DFT results

Crystal	Space group	Case	Theory	D(E) averaged from about 0.2 eV below to about 0.2 eV above EF [states/eV per atom]
V4Mo	No. 166	at a pressure of 12 GPa	HSE06 hybrid DFT	0.932